Computed values

La2Ag3Ga (space group Pmm2), (001) surface, ending in La over Ga and, on the other side, ending in Ag over Ag and La by r2SCAN meta-GGA -> surface energy γ̄ (mean of top and bottom surfaces) 1.06 J/m², mean surface stress (f_xx + f_yy)/2 (tension positive) 0.3 N/m
CaPd5P2 (space group Immm), (001) surface, ending in CaPd over 2 Pd and, on the other side, ending in 2 Pd over 2 P by r2SCAN meta-GGA -> surface energy γ̄ (mean of top and bottom surfaces) 1.18 J/m², mean surface stress (f_xx + f_yy)/2 (tension positive) 0.8 N/m